DFT results

Formula & Symmetry & Method & Result \\
\hline
tetragonal TaO(PO$_{4}$) & - & GW (G0W0@r²SCAN) & computed direct band gap 6.85 eV; quasiparticle residue at the top of the valence band 0.78; quasiparticle weight at the conduction band minimum 0.81; computed E$_{g}$ (with SOC) 6.33 eV; computed lowest direct bandgap including spin-orbit interaction 6.83 eV \\
ordered Sc$_{0.125}$Ga$_{0.875}$N & Cm, #8 & r2SCAN & scandium electric field gradient (V$_{zz}$) 0.80 ×10²¹ V/m²; EFG asymmetry (Sc) 0.33; modulus of the scandium nuclear quadrupole coupling e²Qq/h 4.25 MHz; highest pure quadrupole resonance frequency of scandium 0.902 MHz \\
Sr$_{3}$Ag$_{2}$Zn$_{2}$ & C2/m, #12 & r2SCAN & DOS at the Fermi level 0.65 per eV per atom \\
Mg$_{8}$PtBi$_{2}$ & C2/m, #12 & r2SCAN & N(E$_{F}$) with SOC 0.29 per eV per atom \\
Sr$_{6}$Bi$_{2}$AsS & P2$_{1}$/c, #14 & HSE06 & computed bandgap 0.0 eV \\
CaAsP & Cc, #9 & r2SCAN & E(VB) − E(VB−1) 0.99 eV \\
LaGd$_{3}$S$_{6}$ & P2$_{1}$/m, #11 & HSE06 & computed direct band gap 1.88 eV \\
Ni7AlSb2As2 & I4/mmm & r2SCAN & 3d orbital population per Ni atom (occupied states) 8.9; occupied Ni 3d band centre relative to E$_{F}$ -2.08 eV; 3p orbital population per Al atom (occupied states) 2.5; occupied Al 3p band centre relative to E$_{F}$ -4.00 eV; 5s orbital population per Sb atom (occupied states) 1.8; occupied Sb 5s band centre relative to E$_{F}$ -9.60 eV \\
CrTi$_{3}$(PO$_{4}$)$_{6}$ & R3, #146 & r2SCAN & m$_{n}$* parallel to the (001) plane 31 m_e; electron effective mass along [001] 28 m_e \\
C$_{20}$H$_{16}$N$_{14}$Ni & P$\bar{1}$, #2 & r²SCAN+rVV10 & mean atoms-in-molecules (AIM) basin volume for Ni 8.8 Å3; mean atoms-in-molecules (AIM) basin volume for C 10.0 Å3; mean atoms-in-molecules (AIM) basin volume for N 15.4 Å3; mean atoms-in-molecules (AIM) basin volume for H 5.7 Å3 \\
K$_{4}$BiH & Cmcm, #63 & r²SCAN+rVV10 & modulus of the hydrogen nuclear quadrupole coupling e²Qq/h 0.0075 MHz; highest pure quadrupole resonance frequency of hydrogen 0.0061 MHz \\
PrPdIn$_{2}$ & I4mm, #107 & r2SCAN & L* value 79; a* value -1; b* (CIELAB color) 2; C*$_{ab}$ 2 \\
In$_{6}$TeO$_{12}$ & R$\bar{3}$, #148 & r²SCAN shifted to the HSE06 gap & n(E ⊥ c) at 589 nm 2.05; RI at 589 nm (along c) 2.04 \\
Eu$_{2}$Cu$_{5}$Al$_{5}$ & Pmmm, #47 & r2SCAN & 3p orbital population per Al atom (occupied states) 2.4; occupied Al 3p band centre relative to E$_{F}$ -3.10 eV \\
NaYZrS$_{4}$ & P2/m, #10 & r2SCAN & E(VB) − E(VB−1) 0.00 eV \\
α-ThSi2-type LaSi$_{2}$ & - & r2SCAN & incompressibility 82 GPa \\
UCoAl$_{4}$ & P$\bar{6}$2m, #189 & r2SCAN & ρλ along the worst axis 47.4 ×10⁻¹⁶ Ω m² \\
Ba$_{3}$Ta$_{2}$S$_{7}$ & I4/mmm, #139 & r²SCAN+rVV10 & incompressibility 81 GPa \\
C$_{13}$H$_{13}$FN$_{2}$O$_{3}$ & P$\bar{1}$, #2 & r²SCAN+rVV10 & effective mass of electrons at an angle of 2° to [1$\bar{1}$0] 14 m_e \\
C$_{10}$H$_{18}$O$_{4}$Pb & P$\bar{1}$, #2 & r²SCAN+rVV10 & 2p orbital population per C atom (occupied states) 2.9; barycentre of the filled part of the C 2p band referenced to the valence band edge E$_{v}$ -4.40 eV; 2p orbital population per O atom (occupied states) 4.7; barycentre of the filled part of the O 2p band referenced to the valence band edge E$_{v}$ -3.05 eV \\
Zr$_{5}$Ti$_{7}$O$_{24}$ & Pc, #7 & r2SCAN & ratio of bulk to shear moduli (K/G) 2.52; v$_{l}$ 7.32 km/s; shear-wave speed c$_{s}$ 3.72 km/s; mean acoustic wave velocity 4.17 km/s; Debye characteristic temperature 563 K; κ$_{min}$ 1.7 W/mK \\
Zr3NbCo8 & R3m & r2SCAN & niobium electric field gradient (V$_{zz}$) -0.02 ×10²¹ V/m² \\
LiTl$_{2}$MnF$_{6}$ & I4/mmm, #139 & r²SCAN+U & size of the spin moment per manganese atom with spin-orbit interaction included 3.31 μB; net μ$_{spin}$ (SOC) 4.00 μB per formula unit \\
CuAu5 & P4/mmm & r2SCAN & shear elastic modulus 19.6 GPa; modulus of elasticity 56.4 GPa; Poisson's ratio σ 0.44; theoretical density 17.5 g/cm3; bulk modulus 155 GPa; Ranganathan–Ostoja-Starzewski anisotropy index 2.2 \\